DFT results

macedonite (TiPbO₃), Mo_{Pb} by r²SCAN with HSE06 band edges (remark: a further charge may be stable) -> highest stable charge 4 e, lowest stable charge 1 e
atomic Cl adsorbed on Si-terminated MnP-type RhSi(011) (axes b < a < c) by rev-vdW-DF2 (remark: this method missed its lab check) -> adsorption energy (negative if bound) -3.63 eV, formation energy (against HCl(g) and H2(g)) -1.35 eV
monoclinic ZrO₂ (P2₁/c, No. 14), Cl_{O}-Vac_{O} pair, most stable configuration of each charge state by r2SCAN (remark: not checked against measurements) -> relaxation volume (charge +2, Fermi level at the valence band top) 1.7 Å³, relaxation volume (charge +2, Fermi level at the conduction band bottom) 1.9 Å³
Ir₈₀Al₂₀ in amorphous form, formed by rapid cooling of the melt by r²SCAN on PBEsol geometries (remark: a learned potential made the glass) -> density of states at the Fermi level 0.83 states/(eV atom)
amorphous HfO₂ with 6.7 OH groups per square nanometer, reaction O-H* + SiMe3(NMe2) → O-SiMe3* + HNMe2 (first ligand exchange), A = 1.19 nm² per surface cell by rev-vdW-DF2//r²SCAN+rVV10 (remark: r2SCAN+rVV10 missed its lab check on barriers; one patch of a glass that a learned potential made; the saddle covers only part of the step) -> activation barrier (from the adsorbed state) 0.94 eV, transition-state energy (relative to the separated reactants) -0.01 eV, reverse barrier (from the adsorbed products) 1.23 eV, overall barrier (largest rise from any state to a later one, desorption included) 0.94 eV
beta-Si3N4 (P63/m), Ti on Si's site next to a vacancy of N, charge 0, spin 1/2, on the N site with 3 Si at a mean 1.73 Å, about Cs symmetry, nucleus: Ti with 4 N at 1.91 to 2.75 Å, part of the defect and with the most spin by PBEsol on HSE06 geometries (remark: transition-metal guests' couplings missed their lab check; much of the isotropic part may be the PAW potential's error; the orbital term is left out, and may be large) -> isotropic ⁴⁷Ti hyperfine coupling a 14.0 MHz
bare CoSi2(111), ending in a Si-Co-Si trilayer, C atom (in CH3Al; bonded to 3 H and Al) of reacted AlMe3 (split into CH3Al (on Co and Si) and 2 × CH3 (on Si)), coverage 0.91 per nm² by RPBE ΔSCF on r²SCAN+rVV10 geometries (remark: not checked against measurements; other products may be lower) -> core-level C 1s binding-energy shift (relative to C bonded to 3 H and Al in gaseous AlMe3, after adding the adsorbate-free surface's work function) -1.20 eV
first transition state in the aqueous cleavage of the Si-N bond of Si(NH2)2F-NHSiH3 (a cluster model of silicon nitride) by F⁻, 3 further explicit waters, etchant at 1 mol/L, associative path; at this point: Si-O forms and H transfer by ωB97M-V/SMD//B3LYP-D4 -> Si-N Wiberg bond order (bond to the leaving group) 0.72, intrinsic atomic orbital charge on the central Si 1.80 e, intrinsic atomic orbital charge on the leaving N -1.20 e, Si-O Wiberg bond order (forming bond) 0.26
amorphous InGaZnO_x (In/Ga/Zn molar ratio 1/1/4), O atom (bonded to 4 Zn; 3.62 Å from the defect) at an O vacancy holding two H (charge +2; as one H on metal and a hydroxyl; the missing O was bonded to 2 Ga and 1 Zn; nearest metals Ga at 1.8 Å, Zn at 1.9 Å, Ga at 2.0 Å, Ga at 3.2 Å and Ga at 3.4 Å) by LAK on r²SCAN geometries (remark: such values missed their lab check; a learned potential made the glass) -> quadrupole coupling C_Q of ¹⁷O 2.69 MHz
graphite(0001) slab, one impact of a neutral 48 eV Ar atom, incident along the normal, on a line that passes 0.08 Å from C at the top and 1.36 Å from C at the top, slab at 0 K by r²SCAN molecular dynamics (remark: one trajectory, not a mean) -> greatest depth of the Ar (below the host's highest atom, negative above it) 0.12 Å, closest approach of the projectile to any C atom 1.27 Å, greatest recoil energy of any of the slab's C atoms 15.20 eV
α-cristobalite SiO₂(101) surface with 4.9 single silanol groups per nm², surface O atom (bonded to Si, and to Si of the adsorbate; level with the adsorbate-free surface's top heavy atom) beside the adsorbed product of the step O-SiMe2(NMe2)* + H → O-SiMe2(NMeCH2)* + H2 (earlier: SiMe2(NMe2)2 binds at O-H and loses NMe2 as HNMe2), adsorbed at an areal density of 0.61/nm² by r²SCAN on r²SCAN+rVV10 geometries (remark: the product may have lower forms) -> Bader charge of O (ground state) -1.63 e, Bader charge of O (with the core hole, counting its charge) -0.91 e
pair of neutral Na and Ag atoms in vacuum, lowest electronic state found, interaction energy divided by the bare nuclear Coulomb repulsion by scalar-relativistic r²SCAN (remark: not checked against measurements) -> screening function (0.5 Å apart) 0.0679, screening function (0.6 Å apart) 0.0460, screening function (0.7 Å apart) 0.0321, screening function (0.8 Å apart) 0.0230, screening function (0.9 Å apart) 0.0167, screening function (1 Å apart) 0.0121
zinc- and hafnium-codoped wurtzite GaN, with 12.5% and 12.5% of cation sites occupied, respectively, unstressed, one Ga₃₆Zn₆Hf₆N₄₈ SQS, +P to −P along the lowest unconstrained path located, 48 f.u. switched by r2SCAN (remark: not checked against measurements) -> switching barrier 87.5 meV per formula unit
periodic bulk crystal of MgF₂ (P42/mnm), etch reaction MgF2(s) + CO(g) → MgF2(CO)(g) by ωB97M-V//r²SCAN+rVV10 (remark: only r2SCAN+rVV10 has a lab check's verdict) -> overall reaction energy per atom removed 3.77 eV
second transition state in the aqueous cleavage of the Si-O bond of SiF3-OSi(NH2)3 (a cluster model of silicon oxynitride) by HF with H3O⁺, 3 further explicit waters, etchant at 1 mol/L, its parts already together, associative path; at this point: Si-O forms by B3LYP-D4/C-PCM -> Si-O distance (bond to the leaving group) 1.678 Å, magnitude of the imaginary frequency 76 cm-1, Si-O distance (forming bond) 3.071 Å, angle between the forming bond and the bond to the leaving group 73 degrees
clean p(2×2) Ge(100) with tilted (buckled) surface dimers and adsorbed MoO₂Cl₂, adsorbed without dissociation, 0.78/nm² by ωB97M-V//r²SCAN+rVV10 (remark: the same calculation in r2SCAN+rVV10 missed its lab check) -> adsorption energy (negative if bound) -1.58 eV
gaseous SiF(OSiH3), name: fluoro(siloxo)silicon by ωB97M-V//ωB97X-D3(BJ) (remark: not checked against measurements) -> vertical ionization energy 10.34 eV, adiabatic ionization energy 9.54 eV, adiabatic electron affinity 0.15 eV, anion vertical detachment energy 0.43 eV
ReO⁻ formation by electron attachment to gas-phase Re(O)H with loss of a neutral hydrogen atom by ωB97M-V//ωB97X-D3(BJ) (remark: not checked against measurements; a ground state's spin is unsure) -> thermochemical threshold energy at 0 K 1.65 eV
the gas-phase dissociative ionization e⁻ + Sb(CF3)3 → Sb(CF3)2 + CF3⁺ + 2 e⁻ by PBE0-D3(BJ)//ωB97X-D3(BJ) (remark: not checked against measurements) -> thermochemical threshold energy at 0 K 11.28 eV
ScAl₃ (Pm3̄m, No. 221), freestanding 1.02-nm-thick (100)-oriented thin film, 5 atomic planes, Al termination on each side, ordered O adsorption on the top surface at 6 atoms nm⁻² by r2SCAN (remark: this method missed its lab check on elements' work functions) -> work function (mean of the top and bottom faces) 4.71 eV
bare Pd(111), Cl atom (in ClMoO2; bonded to Mo, and to Pd of the surface) of the adsorbed product of the step MoO2Cl2 → MoO2Cl* + Cl*, coverage 0.95 per nm² by RPBE ΔSCF on r²SCAN+rVV10 geometries (remark: its lab check passed, but had no case like this; the product may have lower forms) -> core-level Cl 2p3/2 binding energy (from the Fermi level, calibrated to one measured line) 198.47 eV
amorphous Al₂O₃ surface bearing 7.2 OH groups per nm², reaction Mo(CO)6 → Mo(CO)5* + CO at a full inhibitor layer of methanethiol (bound by MeSH + OH* → CH3S* + H2O; 4.5 per nm²), less one molecule per cell,, A = 1.11 nm², P = 10 Pa by transition-state theory on optB88-vdW//r²SCAN+rVV10 (remark: not checked against measurements; from a constrained structure, not a true saddle; one patch of a glass that a learned potential made; the slab has a lower form; with estimated vibrations) -> log10 of the rate constant of the reaction from the adsorbed state in s⁻¹ (250 °C) -10.7
dissociation of BiO⁻ into Bi and O⁻ in the gas phase by ωB97M-V//ωB97X-D3(BJ) (remark: not checked against measurements) -> dissociation energy at 0 K 3.33 eV
diamond cubic Si, N_{Si}-Zn_{Si} pair, charge -1, atom: Zn with 3 Si at 2.34 Å and 1 N at 2.90 Å, part of the defect by PBEsol ΔSCF on r²SCAN geometries (remark: such values missed their lab check, which had only other elements; one k-point can split like atoms by about 0.3 eV) -> core-level Zn 2p binding-energy shift (relative to Zn on Si's site at charge -2) 0.76 eV